DFT results

r2SCAN+SOC run on SrTiF6 (strontium hexafluorotitanate) [Fm-3m], mobile holes (h⁺) (remark: The holes are so heavy that they may hop rather than move in bands, which the calculation assumes) finished: thermoelectric power (TEP) at 600 K with doping of 1e+18 per cubic centimetre = 898 μV/K, thermoelectric power (TEP) at 600 K with doping of 1e+19 per cubic centimetre = 699 μV/K, thermoelectric power (TEP) at 600 K with doping of 1e+20 per cubic centimetre = 501 μV/K, thermoelectric power (TEP) at 600 K with doping of 1e+21 per cubic centimetre = 302 μV/K
HSE06+SOC run on CdAlSbS [R3m], electrons finished: thermoelectric power (TEP) at 600 K with doping of 1e+18 per cubic centimetre = -368 μV/K, thermoelectric power (TEP) at 600 K with doping of 1e+19 per cubic centimetre = -183 μV/K, thermoelectric power (TEP) at 600 K with doping of 1e+20 per cubic centimetre = -59 μV/K
r2SCAN+SOC run on tin arsenide Sn3As4 [P-43m], n-type carriers (remark: The undoped crystal's own electrons and holes change the coefficient by 10 μV/K or more up to 10¹⁸ per cm³ at 900 K, and the second set's often at heavier doping and lower temperature too. Those values hang on the gap, and on giving electrons and holes the same relaxation time. r2SCAN usually makes a gap too narrow. HSE06 gives these bands a gap of 1.09 eV) finished: thermoelectric power (TEP) at 600 K with doping of 1e+18 per cubic centimetre = -536 μV/K, thermoelectric power (TEP) at 600 K with doping of 1e+19 per cubic centimetre = -342 μV/K, thermoelectric power (TEP) at 600 K with doping of 1e+20 per cubic centimetre = -170 μV/K, thermoelectric power (TEP) at 600 K with doping of 1e+21 per cubic centimetre = -70 μV/K
r2SCAN+SOC run on lanthanum indium tungsten oxide LaInWO6 [P-31c], n-type carriers finished: thermoelectric power (TEP) at 600 K with doping of 1e+18 per cubic centimetre = -600 μV/K, thermoelectric power (TEP) at 600 K with doping of 1e+19 per cubic centimetre = -403 μV/K, thermoelectric power (TEP) at 600 K with doping of 1e+20 per cubic centimetre = -217 μV/K, thermoelectric power (TEP) at 600 K with doping of 1e+21 per cubic centimetre = -85 μV/K